DFT results

With HSE06, we obtain for a (001) slab of SnRuCe [C2/m, #12] (19.2 Å thin film) a density of states N(E) averaged over approximately E_F ± 0.2 eV of 0.378 states/eV per atom. Calculations on CuAgSb [I4/mmm, #139] with PBEsol yield a density of states N(E) averaged over approximately E_F ± 0.2 eV of 0.379 states/eV per atom.